{"formula": "Al₂N₃Y", "sg": "P3m1", "xc": "HSE06@PBE", "calculated band gap [eV]": 3.24}
{"formula": "Ag₂Au₂SbSn", "sg": "Pmm2", "xc": "PBEsol", "volume [Å³ per atom]": 22.1}
{"formula": "Ge₃Si₅Ta₂W₂", "sg": "Pm", "xc": "r2SCAN", "density of states within about 0.4 eV of the Fermi level [states/eV per atom]": 0.240}
{"formula": "Ga3PSb2", "sg": "C222", "xc": "PBE", "density [g/cm³]": 5.017, "mean distance to the nearest neighbour [Å]": 2.521, "lattice constant a [Å]": 5.972, "lattice constant b [Å]": 17.89, "lattice constant c [Å]": 5.993}